Lu<sub>4</sub>Sn<sub>3</sub>PbO<sub>14</sub> (R-3m) by hybrid DFT (HSE06) -> calculated smallest direct gap 3.593 eV
bismuth oxytelluride (I4/mmm), biaxial ε<sub>∥</sub> = +0.8%, (100) plane by hybrid DFT (HSE06) (remark: doubtful) -> calculated smallest direct gap 1.605 eV
Be<sub>2</sub>Zn<sub>2</sub>STe<sub>3</sub> (Pmm2), at 0.5 GPa by mBJ -> calculated smallest direct gap 2.347 eV
As2SeS2O2 (C2/c) by CAM-B3LYP -> calculated smallest direct gap 4.555 eV
C6N6O3 (P21), +2.25% biaxial strain in the (001) plane, other dimensions held by HSE06+D3(BJ) -> calculated smallest direct gap 3.945 eV
Ga2S3 (R-3m), at 6 GPa by HSE06+D3(BJ) -> calculated smallest direct gap 1.303 eV [experiment: Ga2S3 (Cc) at ambient pressure: band gap 2.8 eV]
InAlPSb (P3m1), with the lattice vectors of InGaPSb by DFT (PBEsol) (remark: doubtful: the gap is so narrow that the bands may be crossed or inverted) -> calculated smallest direct gap 0.071 eV
ordered Zr<sub>0.5</sub>Ti<sub>0.5</sub>S<sub>2</sub> (P2/m), biaxial ε<sub>∥</sub> = +1.5%, (100) plane by optB88-vdW -> calculated smallest direct gap 0.423 eV
ordered ZrS<sub>0.2</sub>Se<sub>1.8</sub> (P3m1), at 4.5 GPa by HSE06+D3 -> calculated smallest direct gap 1.302 eV
cobalt(III) oxide (Ia-3) by hybrid DFT (HSE06) -> calculated smallest direct gap 3.011 eV
KBrI6 (R-3m) by DD-RSH-CAM -> calculated smallest direct gap 2.560 eV
W3Se4STe (Cm), at 1 GPa by rev-vdW-DF2 -> calculated smallest direct gap 1.490 eV